Calculated properties

HfV3In2C2 in P3m1, Ti substituting for V (site 3 of 3), 1 in 12 by r²SCAN => a-axis lattice constant 3.099 Å, c-axis length 13.88 Å, ⟨d_NN⟩ (dopant site, 3-fold coordination) 2.120 Å, change in cell volume per atom 0.822 %
MgPb2HgSe4 in I-42m by r²SCAN => highest Gamma-point phonon wavenumber of the calculated cell 253.2 cm⁻¹
BiO6Pb2Ru, (001) film, about 8 Å thick (on the ordered crystal's own axes) by HISS (remark: not the ground state) => highest spin magnetic moment among all atomic sites 1.679 μ_B
ferroelectric lithium metaniobate in R3c, no. 161, Zn(Nb), 1 in 8 by PBEsol => calculated max. energy gap near E_F 2.850 eV, calculated electronic gap between occupied and empty levels 0.000 eV; vs lab value: undoped LiNbO3 (trigonal, R3c): band gap = 4.2 eV (single crystal)
Ba5Bi2O2 in C2/m, no. 12, (010) slab, 5.5 Å film by r2SCAN+D3(BJ)-ATM => EA 1.89 eV
Al2In3Sb5 in Imm2, no. 44, (100) slab, 6.8 Å film by r²SCAN => EA 4.52 eV
Mg3Ni8Y in R3m, no. 160, Cd(Mg) (next to 4 Mg and 12 Ni), 1 in 12 by r²SCAN => a-axis lattice constant 4.833 Å, c-axis length 23.86 Å, ⟨d_NN⟩ (dopant site, 16-fold coordination) 2.850 Å, change in cell volume per atom 0.211 %
InZr2 in C2/m, no. 12, (100) slab, 11.5 Å film by HSE03 => calculated bandgap energy 0.00 eV